First-principles data

Compound	Symmetry	Functional	Remark	Electronic thermal conductivity by Wiedemann Franz at 300 K [W/(m K)]	Bulk over shear modulus	Longitudinal sound speed [km/s]	Transverse sound speed [km/s]	Mean sound speed [km/s]	Debye temperature [K]	Minimum lattice thermal conductivity [W/(m K)]
Pd₆PtAg	Fm3̄m	r2SCAN meta-GGA	metallic, and in good metals electrons carry most of the heat	65	3.12	4.48	2.12	2.39	287	0.79